| Compound | Space group | Theory | Lowest Γ-point phonon frequency excluding acoustic modes (imaginary reported as negative) [1/cm] | Mean high-frequency relative permittivity | Polarization-averaged long-wavelength refractive index |
|---|---|---|---|---|---|
| tetragonal Ag2Y2Sr3O5Se2 | I4/mmm, #139 | r2SCAN | -111.9 | 5.061 | 2.250 |